First-principles data

When the recoil ejection of Br from the surface of (111)-oriented Si slab terminated with one H per top atom and then given 5.2 Br-for-H substitutions per nm² (outward normal impulse on an outermost bromine atom bound to 1 surface silicon atom, recoil energy 4.904 eV, one trajectory in a 1.15 nm² simulation cell at 0 K) is calculated with r²SCAN molecular dynamics, the magnetic moment within the Br's atomic spheres (at 16.19 fs) is 0.00 μB, the magnetic moment within the Br's atomic spheres (at 33.79 fs) is 0.00 μB, the magnetic moment within the Br's atomic spheres (at 53.59 fs) is 0.00 μB, the magnetic moment within the Br's atomic spheres (at 82.19 fs) is 0.00 μB and the magnetic moment within the Br's atomic spheres (at 115.19 fs) is 0.43 μB.